BVO4 (#65) by PBEsol+U (remark: doubtful: the gap is so narrow that the bands may be inverted) -> electron effective mass 0.44 m_0
Ir6WNb (#187), +2% uniaxial deformation along [0001], cell otherwise fixed by DFT (PBEsol) -> calculated band gap 0.00 eV
CoPtAl2 (P4/mmm) by LAK -> density of states N(E) averaged over approximately EF ± 0.2 eV 0.293 states/eV per atom, mean Fermi speed 7.656 10⁵ m/s, near-EF spin polarization 10.54 %, largest atomic spin magnetic moment 1.151 μ_B
Sn7Si5 (#156) by DFT (PBE) -> formation enthalpy 0.17 eV/atom
BiBa2SbS6 (#12) by DFT (PBE) -> formation enthalpy -0.93 eV/atom
Hg2SeTe (R3m), at 1.5 GPa by DFT (PBEsol) -> lattice constant a 4.434 Å, lattice constant c 21.73 Å, calculated density 8.183 g/cm^3, mean nearest-neighbour (NN) spacing 2.674 Å, d_min(Hg–first shell) 2.627 Å, first-shell Hg bond distance (max.) 2.791 Å
MnSe2 (#62) by DFT-LDA -> density of states N(E) averaged over approximately EF ± 0.4 eV 0.618 states/eV per atom, largest atomic spin magnetic moment 2.219 μ_B; vs experiment: MnSe2 (cubic, Pa-3): ordered moment = 5 μB (for Mn, 4.2 K)
Hg5Se4Te (#119), -2% [001] uniaxial strain by Stillinger-Weber (force field) -> volume 29.1 Å³/atom